crystal	system	functional	imaginary-mode wavenumber (magnitude) [cm-1]	sum of Hirshfeld charges on the atoms of the first reactant [e]
transition state of the gas-phase oxidative addition Rh(Me-amd)(CO)2 + CH3OH → RhH(Me-amd)(CH3O)(CO)2	singlet path; Me-amd: N,N'-dimethylacetamidinate	ωB97X-D3(BJ)	1249	0.19